Calculated properties

At the TPSS level, hexagonal FeNiGe in P63/mmc, No. 194 (+2.4% (11-20) biaxial strain) shows a net magnetic moment of 0.8 μB per atom.
At the r2SCAN level, cubic Cs2TlFeF6 in Fm-3m, No. 225 shows a net magnetic moment of 0.5 μB per atom.
At the PBE level, orthorhombic PdRuFe4 in Cmme, No. 67 (+1.2% (001) biaxial strain) shows a net magnetic moment of 1.9 μB per atom.
According to PBE, orthorhombic MnVAlSn2 in Cmce, No. 64 has a net magnetic moment of 0.5 μB per atom.
At the PBE level, Mg2GeCo3O6 in P3m1 (on the lattice of Mg2CdCo3O6) shows a net magnetic moment of 0.8 μB per atom.
According to PBE, rhombohedral ordered Co2Ge0.5Si0.5 in R-3m, No. 166 has a net magnetic moment of 0.2 μB per atom.
At the r2SCAN level, ReMnPt4Ga2 in R-3m shows a net magnetic moment of 0.8 μB per atom.
At the SCAN level, hexagonal Ru3Co in P-6m2, No. 187 shows a net magnetic moment of 0.4 μB per atom.